DFT results

With revPBE, we obtain for LaYNb2O8 (C2) (remark: doubtful: it includes the strain energy of another functional's geometry) an energy of formation of -3.00 eV per atom.
Calculations on CaNiPI (R3m, No. 160) with PET-OMat-S (machine-learned potential) (remark: doubtful: it includes the strain energy of another functional's geometry) yield an energy of formation of -0.75 eV per atom.
With MACE-MPA-0 (machine-learned potential), we obtain for CdHg3Zn4Se8 (R3m) an energy of formation of -0.49 eV per atom.
With SevenNet-l3i5 (machine-learned potential), we obtain for Au₄CoCuSn₂ (I4mm, No. 107) an energy of formation of 0.07 eV per atom.
With LAK, we obtain for CdBe4Se5 (I-4m2) (remark: doubtful: it includes the strain energy of another functional's geometry) an energy of formation of -0.79 eV per atom.
With MACE-MPA-0 (machine-learned potential), we obtain for MoSi2-type Ti₂Zn (remark: doubtful: it relaxed to a cell whose proportions differ from the given one's by over 8%) an energy of formation of -0.16 eV per atom.
Calculations on Ta₂NbWCo₁₂ (I4/mmm, No. 139) with DFT-PBEsol yield an energy of formation of -0.22 eV per atom.
With DFT-PBE, we obtain for c-BN an energy of formation of -1.18 eV per atom. As measured, BN (F-43m) has a formation enthalpy of -1.379 eV/atom (cubic (c-BN), 298 K).
With DFT-PBE, we obtain for CuPt-type InAlP₂ (remark: doubtful: it includes the strain energy of another functional's geometry) an energy of formation of -0.40 eV per atom.
With DFT-PBE, we obtain for ZrTiSi₄ (Amm2, No. 38) (remark: doubtful: it includes the strain energy of another functional's geometry) an energy of formation of -0.61 eV per atom.
With rev-vdW-DF2, we obtain for a two-dimensional structure of α-SnS (Pnma, No. 62) (1 layer) an energy of formation of -0.46 eV per atom.
Calculations on CsRbSb₄S₈ (P1, No. 1) with DFT-PBE yield an energy of formation of -0.52 eV per atom.
With SevenNet-0 (machine-learned potential), we obtain for RuCo3Al4 (P4/mmm) an energy of formation of -0.66 eV per atom.
With PET-OMat-S+D3(BJ) (machine-learned potential), we obtain for HfZrN₂Cl₂ (C2/m, No. 12) an energy of formation of -2.08 eV per atom.
With DFT-PBEsol, we obtain for MgVPO₆ (Cm, No. 8) (remark: doubtful: it includes the strain energy of another functional's geometry) an energy of formation of -2.32 eV per atom.
Calculations on a sheet of GeBiSbTe4 (R3m) (1 layer) with DFT (LDA) (remark: doubtful: it includes the strain energy of another functional's geometry) yield an energy of formation of -0.08 eV per atom.
With DFT (LDA), we obtain for AlNbO₄ (Cmmm, No. 65) an energy of formation of -3.16 eV per atom.
With DFT-PBEsol, we obtain for VCo₂Sn (Fm3̄m, No. 225) an energy of formation of -0.12 eV per atom.
Calculations on Fe₂PtNi (P4/mmm, No. 123) with DFT-PBE (remark: doubtful: it includes the strain energy of another functional's geometry) yield an energy of formation of -0.15 eV per atom.
Calculations on NaCl-type SnSe with RPBE yield an energy of formation of -0.44 eV per atom. In experiments on SnSe (Pnma), the formation enthalpy is -92 kJ/mol (298 K).
Calculations on La₃AgGeS₇ (P6₃, No. 173) with SCAN yield an energy of formation of -1.78 eV per atom.
With DFT-PBEsol, we obtain for ThCo₂Si₂ (I4/mmm, No. 139) an energy of formation of -0.86 eV per atom.
With DFT-PBE, we obtain for VNbO₅ (P2/m, No. 10) an energy of formation of -2.45 eV per atom.
With PBE+D3(BJ), we obtain for a two-dimensional structure of SnPt₂Se₆ (C2/m, No. 12) (1 layer) an energy of formation of -0.25 eV per atom.
Calculations on Ba₆SiGeI₄ (Fdd2, No. 43) with PW91 (remark: doubtful: it includes the strain energy of another functional's geometry) yield an energy of formation of -1.42 eV per atom.
Calculations on SnC3Si20 (P3m1) with DFT-PBE yield an energy of formation of 0.22 eV per atom.
With DFT-PBEsol, we obtain for Be₂CdZnTe₃Se (Cm, No. 8) an energy of formation of -0.43 eV per atom.
With MACE-MPA-0 (machine-learned potential), we obtain for ScAl₂GaO₆ (Cm, No. 8) an energy of formation of -2.90 eV per atom.
Calculations on HfZrSe2Te2 (P2/m) with DFT (LDA) (remark: doubtful: it includes the strain energy of another functional's geometry) yield an energy of formation of -1.09 eV per atom.
With DFT (LDA), we obtain for Ti₂PtZn (P4mm, No. 99) (remark: doubtful: it includes the strain energy of another functional's geometry) an energy of formation of -0.53 eV per atom.
Calculations on Pb₂ZrNbO₆ (P4/m, No. 83) with DFT-PBEsol yield an energy of formation of -2.28 eV per atom.
Calculations on TaWMo (Fmm2, No. 42) with DFT (LDA) yield an energy of formation of -0.09 eV per atom.